Computed values

r2SCAN gives skutterudite iridium triphosphide a net magnetic moment μ of 0.00 Bohr magnetons per atom.
r2SCAN predicts that Bi1 Rh1 Y1 (space group P6̄2m) has a net magnetic moment μ of 0.00 Bohr magnetons per atom.
r2SCAN predicts that C2 Cl4 Li3 Lu3 (space group P3̄m1) has a net magnetic moment μ of 0.00 Bohr magnetons per atom.
HSE06 predicts that rutile-type palladium(II) fluoride has a net magnetic moment μ of 0.00 Bohr magnetons per atom.